Calculated properties

[HISS] Zr5Ag (P4/mmm), (101) facet, 12.2 Å thick film: workfunction = 3.40 eV
[rev-vdW-DF2] SrAg2Al2 (I4/mmm), (100) facet, 6.5 Å thick film: workfunction = 3.58 eV
[HISS] MoRhP (Pnma), (010) facet, 3.9 Å thick film: workfunction = 4.51 eV
[HSE06] PdIn2, (111)-oriented slab, around 7 angstroms thick, outermost indium swapped out for aluminum: workfunction = 4.09 eV